Simulation summary

| Crystal | Space group | Case | Functional | Remark | Result |
|---|---|---|---|---|---|
| SnCdGe2O6 | C2/c | (001) slab, 10.5 Å film | HISS | - | ionization energy 6.52 eV |
| FeB-type titanium monosilicide | - | (110) slab, 9.5 Å film | DFT-HSE06 | doubtful: it includes the strain energy of another functional's geometry | specific surface energy 1.97 J m-2 |
| PtPS | P2_13 | chlorine-for-sulfur substitution, 1 in 16 | r2SCAN+SOC | - | average DOS within approximately ±0.4 eV of the Fermi level 0.430 states/eV per atom |
| double perovskite RuLa2LiO6 | - | neutral lanthanum vacancy defect, 40-atom cell | HISS | not the ground state | theoretical energy separation between the highest filled and lowest empty states 1.662 eV; net spin magnetic moment per cell 9 μ_B; largest local spin magnetic moment μ_spin 1.866 μ_B |